[DFT-PBE] Ta2GeC in P-4m2, #115: density of states within about 0.2 eV of the Fermi energy = 0.641 states/eV per atom, average electron speed at the Fermi level = 3.103 10⁵ m/s
[AM05] InBSb2 in R3m, #160: density of states within about 0.2 eV of the Fermi energy = 0.220 states/eV per atom
[AM05] MnFeAs in P-62m, #189 (remark: doubtful): density of states within about 0.2 eV of the Fermi energy = 0.520 states/eV per atom, spin polarization ratio near the Fermi energy = -42.55 %
[DFT-PBEsol] HfTi3Si2Ge2 in Pm, #6, ε_biax = -1.5% in the (001) plane: density of states within about 0.2 eV of the Fermi energy = 0.313 states/eV per atom, strain energy = 5.990 meV per atom, mean in-plane stress σ_∥ (positive = tensile) = -4.030 GPa
[DFT-PBE] TaMo3 in P4/mmm, #123, in the unit cell of WMo3: density of states within about 0.2 eV of the Fermi energy = 0.486 states/eV per atom
[WC] ZrTiN2 in P4/mmm, +1% uniaxial strain along [001]: density of states within about 0.2 eV of the Fermi energy = 0.431 states/eV per atom
[DFT-PBEsol] LiAu2Sb2 in I4/mmm: density of states within about 0.2 eV of the Fermi energy = 0.284 states/eV per atom
[DFT-PBE] AgCuAl2 in P4mm, #99, uniaxially strained by +1.5% along [100]: density of states within about 0.2 eV of the Fermi energy = 0.364 states/eV per atom
[DFT (LDA)] Sn2PbSi5 in Cmm2, #35: density of states within about 0.2 eV of the Fermi energy = 0.063 states/eV per atom
[DFT-r2SCAN] TaSiCSn in Pmm2, #25, ε_biax = -2.4% in the (001) plane: density of states within about 0.2 eV of the Fermi energy = 0.425 states/eV per atom, average electron speed at the Fermi level = 4.884 10⁵ m/s
[DFT (LDA)] NbW2Si6 in C222, #21, +3% [100] uniaxial strain, lateral dimensions fixed: density of states within about 0.2 eV of the Fermi energy = 0.257 states/eV per atom
[DFT-PBEsol] Ti3Sn in Cmcm: density of states within about 0.2 eV of the Fermi energy = 0.928 states/eV per atom